DFT results

Task: estimate the r²SCAN+rVV10 result for Mo(CO)6 adsorbed on a full inhibitor layer of octylphosphonic acid (bound by OctPO3H2 → PC8H18O3* + ½ H2; 5.4 per nm²), less one molecule per cell, on bare W(110) (1.48 nm² cell) (remark: the reference layer relaxed to a lower form).
Answer: d_min(O_molecule–H_inhibitor) 2.44 angstrom, Mo height of the precursor above the pristine layer's top heavy atom 1.6 angstrom and net molecular charge in the adsorbed state (Bader partitioning) -0.17 e

Task: estimate the r²SCAN+rVV10 result for Mo(CO)6 adsorbed on a full inhibitor layer of butyltrihydroxysilane (bound by Si(nBu)(OH)3 + H* → SiC4H11O2* + H2O; 2.8 per nm²) on amorphous SiO2 film surface with an areal OH density of 4.1/nm² (surface cell area 1.45 nm²) (remark: one patch of a glass that a learned potential made; the slab has a lower form).
Answer: d_min(O_molecule–H_inhibitor) 2.55 angstrom, Mo height of the precursor above the pristine layer's top heavy atom 0.1 angstrom and net molecular charge in the adsorbed state (Bader partitioning) -0.03 e